Calculated properties

Formula; Symmetry; Theory; Mean distance from Se to its 3 nearest neighbours [Å]; Mean distance from Te to its 3 nearest neighbours [Å]
Pd2Ge2S4TeSe; Cm; r2SCAN+rVV10; 2.424; 2.580